Simulation summary

Within rSCAN, AlIn3 [I4/mmm] (remark: doubtful: the cell and its end members may not have kept one structure) is found to have an alloy formation energy referenced to the I4/mmm phases of indium and aluminum of 136.4 meV atom⁻¹. Within DFT (PBEsol), AlIn [P4/mmm] (remark: doubtful: the cell and its end members may not have kept one structure) is found to have an alloy formation energy referenced to the I4/mmm phases of indium and aluminum of 167.6 meV atom⁻¹.